DFT results

rev-vdW-DF2 gives the band of the antisymmetric Si-Cl stretch of Cl bonded to Si (2 modes per cell) at the reacting site after the step Si-H* + SiCl4 → Si-SiCl3* + HCl on (2×1)-reconstructed Si(100) surface with each dimer atom capped by a single H (slab model with a cell area of 1.2 nm²) (remark: not checked against measurements; the product may have lower forms) an integrated IR absorption intensity per cell, polarised along the surface normal of 17 km/mol.